Simulation summary

1. PbHfO2S (space group P4/mmm): PBE volume 17.7 Å³ per atom